monoclinic thallium mercury bromide Tl2HgBr4 in C2/m
functional: HSE06 hybrid DFT
lattice parameter along the a axis: 15.06 Å
b: 4.642 Å
lattice parameter c: 8.505 Å
density: 5.892 g/cm3
mean distance to the closest neighbouring atom: 2.880 Å
lattice angle β of the conventional cell: 118.3 °

Pt2Ag in P-3m1, (11-20) surface, 12.4 Å film
functional: DFT (PBEsol)
work function Φ: 5.0 eV

monoclinic lanthanum copper selenide La6CuSe5(010) in C2/m, 19.1 Å film
functional: r²SCAN+D4
density of electronic states g(E) within roughly 0.2 eV on either side of the Fermi level: 0.605 states/eV per atom

tetragonal magnesium iridium germanide MgIrGe(100) in P4/nmm, 12.2 Å film
functional: DFT-LDA
work function Φ: 4.5 eV

Rb2Se5 in C2/m, (010) surface, 21.2 Å film
functional: HSE06 hybrid DFT
calculated E_g (direct): 1.576 eV

orthorhombic intermetallic MoNi2(001) in Cmcm, 10.4 Å film
functional: DFT (PBEsol)
density of electronic states g(E) within roughly 0.2 eV on either side of the Fermi level: 0.784 states/eV per atom

tetragonal intermetallic MnNiAl2 in P4/mmm
functional: rVV10
density of electronic states g(E) within roughly 0.4 eV on either side of the Fermi level: 0.491 states/eV per atom
electron spin polarization in an energy window around E_F: -23.87 %
largest on-site spin moment: 2.138 μ_B
magnetocrystalline anisotropy energy E_MCA (positive favors an easy axis): 0.104 meV/atom
magneto-crystalline anisotropy energy (MAE) per volume (positive values favour an easy axis): 1.319 MJ/m³
orbital magnetic moment μ_L of the most magnetic species: 0.026 μ_B

monoclinic SiTe5Y5 in C2/m
functional: MACE-MPA-0 (machine-learned potential)
E_form: -1.4 eV/atom

cubic NiSbTe(001) in P213, 9.4 Å film
functional: HSE06 hybrid DFT
work function Φ: 4.6 eV

cubic intermetallic Mg2LaAg in F-43m, Au_Mg (next to 4 Ag and 4 Mg), 1 in 16
functional: PET-OMat-S (machine-learned potential)
remark: doubtful
substitutional energy: -0.4 eV

monoclinic calcium bismuth oxide Ca4Bi6O13 in Pm, Na_Ca, 1 in 8
functional: DFT (PBEsol)
substitutional energy: 4.3 eV

orthorhombic titanium molybdenum telluride TiMo3Te8 in Pmm2, Mo_Te⁰ (site 4 of 4), 24-atom cell
functional: r²SCAN+rVV10
average outward relaxation of the first-neighbor shell around the defect: -0.154 Å
maximum atomic displacement in the host lattice: 0.179 Å